First-principles data

## H4PdRb2 in No. 136
WC results
remark: doubtful: it includes the strain energy of another functional's geometry
formation energy: -0.30 eV per atom

## AlGaIn2S3Se, two-dimensional (2D) nanosheet
DFT (PBEsol) results
formation energy: -0.61 eV per atom